| Crystal | Symmetry | System | Theory | Remark | Result |
|---|---|---|---|---|---|
| alpha-Al2O3 | R-3c, rhombohedral | zinc–magnesium complex (Zn_Al–Mg_Al), ground-state structure at each charge state q | DFT-r2SCAN | not checked against measurements | ΔV_rel (q = -1, E_F = E_V) 8.5 Å³; relaxation volume of the defect with charge -1, electron chemical potential at the CBM 0.6 Å³ |
| monoclinic HfO2 | P2_1/c, monoclinic | iron at an interstitial site (Fe_i), ground-state structure at each charge state q | DD-r2SCAN | not checked against measurements | ΔV_rel (q = +3, E_F = E_V) 6.2 Å³; relaxation volume of the defect with charge +3, electron chemical potential at the CBM 9.9 Å³ |
| ordered Hf0.5Zr0.5O2 | Pc, monoclinic | titanium–gallium complex (Ti_Hf–Ga_Hf), chemically ordered alloy, most stable configuration at every charge state | DD-r2SCAN | not checked against measurements | ΔV_rel (q = -1, E_F = E_V) -2.6 Å³; relaxation volume of the defect with charge -1, electron chemical potential at the CBM -4.8 Å³; slope of defect formation energy vs. (001) biaxial tensile strain, charge state -1, Fermi level at VBM 29 meV/%; strain coefficient of the formation energy for uniaxial stress along [100], tension positive, charge state q = -1, E_F = VBM -17 meV/% |
| 3C-SiC | F-43m | Sb on Si's site next to a vacancy of Si, in the lowest form on its migration path | DFT-PBEsol | not checked against measurements | relaxation volume ΔV_rel of the 0 charge state -1.8 Å³ |
| rutile GeO2 | P4_2/mnm, tetragonal | gallium–aluminum complex (Ga_Ge–Al_Ge), ground-state structure at each charge state q | DD-r2SCAN | not checked against measurements | ΔV_rel (q = -1, E_F = E_V) 3.4 Å³; relaxation volume of the defect with charge -1, electron chemical potential at the CBM -4.9 Å³ |